Computed values

Crystal & Symmetry & Case & Functional & Result \\
\hline
Hf3Zr3MnSn2 & P-62m & As substituting for Sn, 25% As & DFT (LDA) & mean density of states in a window of roughly ±0.4 eV centred on E$_{F}$ 1.012 states/eV per atom \\
(100)-oriented Ti$_{3}$Ge$_{2}$ surface & P4/mbm & 13.5 Å slab & MS0 & E$_{vac}$ − E$_{F}$ 3.9 eV \\
Zr$_{2}$V$_{3}$Al & R$\bar{3}$m & Si replacing Al (Si$_{Al}$), 1-in-4 replacement & DFT-r2SCAN & unit cell dimension a 5.081 Å; lattice parameter c 13.45 Å; ⟨d⟩ from the doped site to its 12 NNs 2.796 Å; relative change in volume per atom -1.063 % \\
Nb$_{2}$Cr$_{6}$Sn & Immm & - & PET-OMat-S (machine-learned potential) & transverse elastic wave velocity in the polycrystal 2.980 km s⁻¹; elastic Debye temperature θ$_{D}$ 411.6 K \\
CuBSSe & I212121 & - & HSE03+SOC & bulk modulus B 103 GPa \\
CrWN$_{2}$ & Cm & Mn replacing Cr (MnCr), 1-in-8 replacement & MACE-MPA-0 (machine-learned potential) & ΔE$_{sub}$ 0.1 eV \\
Cs2AsF5 & I4mm & (100) surface, 9.9 Å film & DFT-r2SCAN & E$_{surf}$ 0.2 J m⁻² \\
(010)-oriented Ti$_{2}$ZnGe$_{3}$ surface & Amm2 & 9.1 Å slab & BEEF-vdW & E$_{vac}$ − E$_{F}$ 4.7 eV \\
Ba2PbB6O12 & R-3 & neutral Pb interstitial, 42-atom cell, from the pure elements & r2SCAN+rVV10 & formation enthalpy 2.8 eV \\
ordered In$_{0.5}$Ga$_{0.5}$Se & Pmm2 & two-dimensional structure, thickness of 2 layers & DFT-r2SCAN & ionization potential (IP) 5.8 eV \\
L12 Fe$_{3}$Ga & - & - & PBEsol+DMFT & largest long-lived d-shell local moment in the paramagnetic state 1.777 Bohr magnetons; highest instantaneous on-site magnetic moment of the d electrons 2.324 Bohr magnetons \\
(001)-oriented CsAlSe$_{2}$ surface & C2/c & 5.5 Å slab & DFT-PBEsol & calculated minimum direct band gap 2.559 eV \\